DFT results

Calculations on ReMoS2Se2 (Pm) with PBE+D3(BJ) yield an electronic density of states near the Fermi level (within about 0.4 eV) of 0.390 states/eV per atom.

With vdW-DF, we obtain for RuIrO4 (P21/c) (under biaxial strain of -3% in the (001) plane) an electronic density of states near the Fermi level (within about 0.4 eV) of 0.560 states/eV per atom.